Computed values

Within DFT (r2SCAN), chalcopyrite zinc germanium diphosphide (remark: signs depend on the cell's orientation) is found to have a piezoelectric strain coefficient (d14) of -0.7 pC/N and a piezoelectric strain coefficient (d36) of -1.4 pC/N.
Within r2SCAN+rVV10 and r2SCAN, Re2O13S2 [Pba2] (remark: signs depend on the cell's orientation) is found to have a piezoelectric strain coefficient (d15) of 7.3 pC/N, a piezoelectric strain coefficient (d24) of -0.6 pC/N, a piezoelectric strain coefficient (d31) of -3.3 pC/N, a piezoelectric strain coefficient (d32) of -0.5 pC/N and a piezoelectric strain coefficient (d33) of 10.6 pC/N.
lanthanum diphosphide [Cc] was studied in DFT (r2SCAN) (remark: signs depend on the cell's orientation), where its piezoelectric strain coefficient (d11) equals 1.4 pC/N, its piezoelectric strain coefficient (d12) equals -1.2 pC/N, its piezoelectric strain coefficient (d13) equals -0.7 pC/N, its piezoelectric strain coefficient (d15) equals -1.7 pC/N, its piezoelectric strain coefficient (d24) equals 4.9 pC/N and its piezoelectric strain coefficient (d26) equals 0.1 pC/N.
Within r2SCAN+rVV10 and r2SCAN, dipotassium triselenide [Cmc21] (remark: signs depend on the cell's orientation) is found to have a piezoelectric strain coefficient (d15) of 16.8 pC/N, a piezoelectric strain coefficient (d24) of -4.0 pC/N, a piezoelectric strain coefficient (d31) of 7.1 pC/N, a piezoelectric strain coefficient (d32) of -3.6 pC/N and a piezoelectric strain coefficient (d33) of 6.5 pC/N.